AlGa₂In₃N₆ (R3) by GFN1-xTB (tight binding) => Voigt–Reuss–Hill shear modulus 36.45 GPa, aggregate Young's modulus Y (VRH) 95.72 GPa, elastic constant C11 135.9 GPa, elastic constant C12 60.09 GPa, elastic constant C13 54.50 GPa, elastic constant C33 159.5 GPa
Hf4Ni4Al2SbAs (I-4) by r2SCAN meta-GGA => Voigt–Reuss–Hill shear modulus 86.19 GPa, aggregate Young's modulus Y (VRH) 215.1 GPa, mixing energy relative to Hf₂Ni₂AlSb and Hf₂Ni₂AlAs in the I4̄2d structure 8.239 meV per atom, Poisson's ratio (Voigt–Reuss–Hill average) 0.248, polycrystalline longitudinal sound velocity 5.174 km/s, v_t (polycrystal) 2.996 km/s
PdSc₂Si₂ (P4/mbm) by PET-OMAD-S (machine-learned potential) => Voigt–Reuss–Hill shear modulus 74.44 GPa, aggregate Young's modulus Y (VRH) 183.3 GPa, elastic constant C11 198.1 GPa, elastic constant C12 79.40 GPa, elastic constant C13 73.13 GPa, elastic constant C33 177.1 GPa
Sr4Pt2Cd6Al5Ga3 (Fmm2) by PET-MAD-S 1.6 (machine-learned potential) => Voigt–Reuss–Hill shear modulus 21.29 GPa, aggregate Young's modulus Y (VRH) 56.65 GPa, max. Γ phonon freq. (computed cell) 307.4 cm⁻¹, mixing energy relative to Sr₂PtCd₃Ga₄ and Sr₂PtCd₃Al₄ in the P4̄m2 structure -3.944 meV per atom, Poisson's ratio (Voigt–Reuss–Hill average) 0.330, polycrystalline longitudinal sound velocity 3.619 km/s
NiRhSrSb₂ (P4/nmm) by MACE-MPA-0 (machine-learned potential) => Voigt–Reuss–Hill shear modulus 30.78 GPa, aggregate Young's modulus Y (VRH) 81.40 GPa, elastic constant C11 118.1 GPa, elastic constant C12 45.62 GPa, elastic constant C13 60.72 GPa, elastic constant C33 118.5 GPa
KCsNH₅ (Cm) by DFT (PBEsol) => Voigt–Reuss–Hill shear modulus 3.71 GPa, aggregate Young's modulus Y (VRH) 10.01 GPa, max. Γ phonon freq. (computed cell) 3121 cm⁻¹, Poisson's ratio (Voigt–Reuss–Hill average) 0.348, polycrystalline longitudinal sound velocity 2.632 km/s, v_t (polycrystal) 1.272 km/s
Y3CuPd3Ga4 (Imm2) by PET-MAD-S 1.6 (machine-learned potential) => Voigt–Reuss–Hill shear modulus 32.13 GPa, aggregate Young's modulus Y (VRH) 86.90 GPa, max. Γ phonon freq. (computed cell) 220.0 cm⁻¹, mixing energy relative to Y₃Pd₄Ga₄ and Y₃Cu₄Ga₄ in the Immm structure 2.681 meV per atom, Poisson's ratio (Voigt–Reuss–Hill average) 0.352, polycrystalline longitudinal sound velocity 4.327 km/s
LuLiSe₂ (R3̄m) by HISS => Voigt–Reuss–Hill shear modulus 29.77 GPa, aggregate Young's modulus Y (VRH) 73.76 GPa, elastic constant C11 109.8 GPa, elastic constant C12 27.91 GPa, elastic constant C13 20.44 GPa, elastic constant C33 75.08 GPa
HfFe₂PbO₆ (Amm2) by DFT (PBEsol) (remark: not the ground state) => Voigt–Reuss–Hill shear modulus 23.23 GPa, aggregate Young's modulus Y (VRH) 61.98 GPa, max. atomic spin moment m_s 3.650 Bohr magnetons, Poisson's ratio (Voigt–Reuss–Hill average) 0.334
CuAg₂Co₂ (R3m) by EAM (force field) => Voigt–Reuss–Hill shear modulus 44.13 GPa, aggregate Young's modulus Y (VRH) 120.0 GPa, elastic constant C11 215.6 GPa, elastic constant C12 110.5 GPa, elastic constant C13 98.25 GPa, elastic constant C33 234.1 GPa
CaFAt (P4/nmm) by PET-MAD-S 1.6+D3(BJ) (machine-learned potential) => Voigt–Reuss–Hill shear modulus 15.58 GPa, aggregate Young's modulus Y (VRH) 37.48 GPa, elastic constant C11 73.97 GPa, elastic constant C12 11.63 GPa, elastic constant C13 6.78 GPa, elastic constant C33 22.14 GPa
Ca₂SrPSb (P4mm) by SevenNet-l3i5 (machine-learned potential) (remark: doubtful: it relaxed to a cell whose proportions differ from the given one's by over 8%) => Voigt–Reuss–Hill shear modulus 9.87 GPa, aggregate Young's modulus Y (VRH) 26.24 GPa, elastic constant C11 54.78 GPa, elastic constant C12 14.28 GPa, elastic constant C13 19.28 GPa, elastic constant C33 26.96 GPa
AlZn₂SrSi (I4mm) by PET-MAD-S 1.6 (machine-learned potential) => Voigt–Reuss–Hill shear modulus 42.23 GPa, aggregate Young's modulus Y (VRH) 103.3 GPa, elastic constant C11 113.0 GPa, elastic constant C12 23.06 GPa, elastic constant C13 43.59 GPa, elastic constant C33 117.5 GPa
CuZrHf₄ (P4/mmm) by MACE-MPA-0 (machine-learned potential) => Voigt–Reuss–Hill shear modulus 42.73 GPa, aggregate Young's modulus Y (VRH) 112.8 GPa, elastic constant C11 173.9 GPa, elastic constant C12 55.60 GPa, elastic constant C13 89.18 GPa, elastic constant C33 126.6 GPa
InKH (R3̄m) by PET-MAD-S 1.6 (machine-learned potential) => Voigt–Reuss–Hill shear modulus 12.62 GPa, aggregate Young's modulus Y (VRH) 31.15 GPa, elastic constant C11 42.30 GPa, elastic constant C12 9.53 GPa, elastic constant C13 9.19 GPa, elastic constant C33 36.17 GPa
ordered Ga₀.₅Al₀.₅Sb (Pmn2₁) by PET-OMat-S (machine-learned potential) => Voigt–Reuss–Hill shear modulus 27.84 GPa, aggregate Young's modulus Y (VRH) 69.38 GPa, Poisson's ratio (Voigt–Reuss–Hill average) 0.246, empirically estimated Vickers hardness 4.204 GPa, polycrystalline longitudinal sound velocity 4.200 km/s, v_t (polycrystal) 2.438 km/s [measured: Ga0.5Al0.5Sb (alloy, F-43m): Knoop hardness = 335 kgf/mm², or 3.29 GPa (polycrystal)]
Co₄Rh₃ (R3m) by MACE-MPA-0 (machine-learned potential) => Voigt–Reuss–Hill shear modulus 111.2 GPa, aggregate Young's modulus Y (VRH) 285.6 GPa, elastic constant C11 412.4 GPa, elastic constant C12 154.4 GPa, elastic constant C13 119.7 GPa, elastic constant C33 382.0 GPa
NiCo₂Pt₁₂ (I4/m) by EAM (force field) => Voigt–Reuss–Hill shear modulus 76.30 GPa, aggregate Young's modulus Y (VRH) 210.1 GPa, elastic constant C11 369.5 GPa, elastic constant C12 231.9 GPa, elastic constant C13 250.5 GPa, elastic constant C33 355.0 GPa
Ba3SrZn8Al2Sn6 (Fmm2) by PET-MAD-S 1.6 (machine-learned potential) => Voigt–Reuss–Hill shear modulus 26.71 GPa, aggregate Young's modulus Y (VRH) 67.99 GPa, max. Γ phonon freq. (computed cell) 201.9 cm⁻¹, mixing energy relative to Ba₂Zn₄AlSn₃ and Sr₂Zn₄AlSn₃ in the P4̄m2 structure 2.091 meV per atom, Poisson's ratio (Voigt–Reuss–Hill average) 0.273, polycrystalline longitudinal sound velocity 3.736 km/s
Cu₃AgCa₂P₄ (P4̄m2) by MACE-MPA-0 (machine-learned potential) => Voigt–Reuss–Hill shear modulus 27.94 GPa, aggregate Young's modulus Y (VRH) 75.18 GPa, elastic constant C11 117.7 GPa, elastic constant C12 61.25 GPa, elastic constant C13 60.33 GPa, elastic constant C33 130.4 GPa
Ca2Sc2Sb2P (I4/mmm) by MACE-MPA-0 (machine-learned potential) => Voigt–Reuss–Hill shear modulus 31.61 GPa, aggregate Young's modulus Y (VRH) 78.89 GPa, elastic constant C11 129.4 GPa, elastic constant C12 14.54 GPa, elastic constant C13 17.19 GPa, elastic constant C33 113.2 GPa
Cd3AlGa2As3Se3 (Cm) by PET-OMat-S (machine-learned potential) => Voigt–Reuss–Hill shear modulus 25.13 GPa, aggregate Young's modulus Y (VRH) 64.71 GPa, max. Γ phonon freq. (computed cell) 321.2 cm⁻¹, mixing energy relative to CdAlAsSe and CdGaAsSe in the R3m structure 0.640 meV per atom, Poisson's ratio (Voigt–Reuss–Hill average) 0.288, polycrystalline longitudinal sound velocity 4.089 km/s
AgYMg₂ (Imm2) by SevenNet-0 (machine-learned potential) => Voigt–Reuss–Hill shear modulus 12.24 GPa, aggregate Young's modulus Y (VRH) 33.84 GPa, elastic constant C11 68.72 GPa, elastic constant C12 30.53 GPa, elastic constant C13 44.14 GPa, elastic constant C33 56.51 GPa
TiCo2NiSi2 (P21/m) by MACE-MPA-0 (machine-learned potential) => Voigt–Reuss–Hill shear modulus 70.57 GPa, aggregate Young's modulus Y (VRH) 188.8 GPa, Poisson's ratio (Voigt–Reuss–Hill average) 0.338, polycrystalline longitudinal sound velocity 6.683 km/s, v_t (polycrystal) 3.305 km/s, Θ_D (elastic) 482.2 K